Calculated properties

Formula & Case & Method & Remark & Result \\
\hline
cubic AlN (110) slab model (rock salt, Fm-3m, 16 cation layers, no substrate) & bare & r²SCAN+rVV10 & not checked against measurements; the k-mesh can miss a band edge & electron affinity from the bulk CBM, averaged over both surfaces 0.00 eV \\
CH3CHCH2 on Co/Si-terminated CoSi2(110) & - & detailed balance with unit sticking on RPBE//rev-vdW-DF2 & the same calculation in rev-vdW-DF2 missed its lab check on binding energies & log₁₀ of the desorption rate coefficient in s⁻¹ at 200 °C 12.1; log₁₀ of the desorption rate coefficient in s⁻¹ at 300 °C 13.1; log₁₀ of the desorption rate coefficient in s⁻¹ at 400 °C 13.7 \\
amorphous HfO2 with 6.7×10¹⁴ OH/cm² & reaction [C4H9S]* + Hf(NMe2)4 → NMe2* + [C4H9S]Hf(NMe2)3 (Hf(NMe2)4 = tetrakis(dimethylamido)hafnium) at a full inhibitor layer of butanethiol (bound by BuSH + OH* → C4H9S* + H2O; 3.3 per nm²), less one molecule per cell,, 1.19 nm² cell & r²SCAN+rVV10 & not checked against measurements; one patch of a glass that a learned potential made; other bonds change too & ΔE, separated reactants → separated products 0.43 eV \\
amorphous SiO2 capped with amorphous HfO2 & Si atom (bonded to 3 O at 1.63 to 1.68 Å and 1 Si at 2.58 Å; 1.4 Å from the defect's centre; 2.0 Å into the amorphous SiO2 from the interface) at an O vacancy (charge 0; 3.1 Å into the amorphous SiO2 from the interface) in a stack & r²SCAN ΔSCF on HSE06 geometries & atoms' shifts narrowly missed their lab check; one small model of the interface; the frozen core made Si's shifts 12% too large in test molecules & Si 2p core-level shift relative to the same atom in the defect-free structure -0.80 eV \\